Ga1 P1, H interstitial next to N incorporated on the P sublattice (H_{i}–N_{P}), charge 0, spin 1/2, about C3v symmetry, nucleus: P with 4 Ga at 2.33 to 2.36 Å, 2.33 Å from the atom with the most spin, mean of 3 alike
functional: HSE06
atomic spin population (Voronoi partitioning): 0.049 electrons
l = 0 projected spin population in the atom's PAW sphere: 0.003 electrons
l = 1 component of the spin population in the atom's PAW sphere: 0.015 electrons
integrated d spin density inside the atomic PAW sphere: 0.005 electrons